Q: What does MVS give for Ti2Al3 [Fmmm]?
A: The electronic density of states near the Fermi level (within about 0.4 eV) is 0.636 states/eV per atom.

Q: What does HSE06 give for a substitutional cobalt impurity at the iridium site (CoIr) in IrSn2 [Fm-3m] (1 of 8 replaced)?
A: The electronic density of states near the Fermi level (within about 0.4 eV) is 0.362 states/eV per atom.

Task: estimate the r2SCAN result for Sc6Zn6Sn2Si [C2/m].
Answer: electronic density of states near the Fermi level (within about 0.4 eV) 0.651 states/eV per atom and alloy formation enthalpy from the Cmmm parent compounds Sc2Zn2Sn and Sc2Zn2Si 11.72 meV per atom

Q: What does SOGGA give for TiTaC2 [P2/m]?
A: The electronic density of states near the Fermi level (within about 0.4 eV) is 0.293 states/eV per atom.

Task: estimate the r²SCAN+SOC result for Au2Cu2Sn [P4/mbm].
Answer: electronic density of states near the Fermi level (within about 0.4 eV) 0.260 states/eV per atom

Task: estimate the HSE06 result for a neutral Ge-on-Si antisite (next to 2 Ge and 2 Sn) in SnGe4Si [P1] (24-atom cell).
Answer: electronic density of states near the Fermi level (within about 0.4 eV) 0.016 states/eV per atom

Q: What does r²SCAN+rVV10 give for a neutral aluminum antisite on the platinum site (AlPt) in RuCo2PtAl4 [R-3m] (32-atom simulation cell)?
A: The electronic density of states near the Fermi level (within about 0.4 eV) is 0.370 states/eV per atom.

Q: What does r²SCAN+SOC give for W2Rh3Zn [P4/mmm]?
A: The electronic density of states near the Fermi level (within about 0.4 eV) is 0.531 states/eV per atom.

Q: What does HSE12 give for a substitutional silicon impurity at the germanium site (SiGe) in La4GeAs2 [I-42d] (1 of 4 replaced)?
A: The electronic density of states near the Fermi level (within about 0.4 eV) is 0.686 states/eV per atom.

Q: What does WC give for a substitutional gold impurity at the nickel site (AuNi) in Rh3NiZn4 [P4/mmm] (1 of 4 replaced)?
A: The electronic density of states near the Fermi level (within about 0.4 eV) is 0.595 states/eV per atom.

Q: What does AM05 give for a substitutional cadmium impurity at the palladium site (CdPd) (next to 7 Ge and 1 Pd) in Pd3Ge4 [R-3m] (1 of 12 replaced)?
A: The electronic density of states near the Fermi level (within about 0.4 eV) is 0.401 states/eV per atom.

Q: What does r2SCAN give for a neutral native nitrogen interstitial (N_i) in HfTi7N8 [Cmmm] (32-atom simulation cell)?
A: The electronic density of states near the Fermi level (within about 0.4 eV) is 0.375 states/eV per atom.

Task: estimate the mBEEF result for EuFe4Al8 [I4/mmm].
Answer: electronic density of states near the Fermi level (within about 0.4 eV) 0.752 states/eV per atom, spin polarization around the Fermi energy 13.70 % and highest spin magnetic moment among all atomic sites 6.560 Bohr magnetons

Task: estimate the r²SCAN+SOC result for Mo2C [P-31m].
Answer: electronic density of states near the Fermi level (within about 0.4 eV) 0.632 states/eV per atom

Q: What does HSE12s give for UGa3 [Pm-3m]?
A: The electronic density of states near the Fermi level (within about 0.4 eV) is 0.306 states/eV per atom and the highest spin magnetic moment among all atomic sites is 2.338 Bohr magnetons.
In experiments on UGa3 (Pm-3m), the ordered moment is 0.72 μB (Cu3Au type, for U, 4.2 K, neutron diffraction).

Task: estimate the PBEsol result for a substitutional silver impurity at the molybdenum site (AgMo) in Ta3W2Mo [Cmmm] (doped with 25% silver).
Answer: electronic density of states near the Fermi level (within about 0.4 eV) 0.659 states/eV per atom

Task: estimate the rVV10 result for a neutral missing sulfur atom (Va_S) (site 3 of 4) in WVS2Se2 [P3m1] (36-atom simulation cell).
Answer: electronic density of states near the Fermi level (within about 0.4 eV) 0.330 states/eV per atom, spin polarization around the Fermi energy -19.36 %, total magnetization of the cell 3.586 Bohr magnetons and highest spin magnetic moment among all atomic sites 0.776 Bohr magnetons

Q: What does LDA give for a neutral Sn-on-In antisite (site 2 of 7) in Ag3In7Sn2 [P3m1] (36-atom cell)?
A: The electronic density of states near the Fermi level (within about 0.4 eV) is 0.394 states/eV per atom.

Q: What does r²SCAN+SOC give for W2Mo13 [P-1]?
A: The electronic density of states near the Fermi level (within about 0.4 eV) is 0.564 states/eV per atom.

Q: What does PBEsol give for a neutral hydrogen interstitial (H_i) in Ag8P [I4/mmm] (27-atom simulation cell)?
A: The electronic density of states near the Fermi level (within about 0.4 eV) is 0.294 states/eV per atom.

Q: What does BEEF-vdW give for a neutral palladium antisite on the iridium site (PdIr) in IrPd3 [I4/mmm] (32-atom simulation cell)?
A: The electronic density of states near the Fermi level (within about 0.4 eV) is 1.490 states/eV per atom.

Task: estimate the optB86b-vdW result for a substitutional tantalum impurity at the niobium site (Ta_Nb) (site 3 of 5) in Nb14VSn [P4/mmm] (1 of 28 replaced).
Answer: electronic density of states near the Fermi level (within about 0.4 eV) 1.179 states/eV per atom

Task: estimate the r2SCAN result for a neutral scandium antisite on the vanadium site (Sc_V) in BaScV2O8 [P-3m1] (36-atom simulation cell) (remark: doubtful).
Answer: electronic density of states near the Fermi level (within about 0.4 eV) 0.467 states/eV per atom, spin polarization around the Fermi energy -60.33 %, total magnetization of the cell 5 Bohr magnetons and highest spin magnetic moment among all atomic sites 1.227 Bohr magnetons

Task: estimate the PBEsol result for Au2PdCu3 [P4/mmm].
Answer: electronic density of states near the Fermi level (within about 0.4 eV) 0.317 states/eV per atom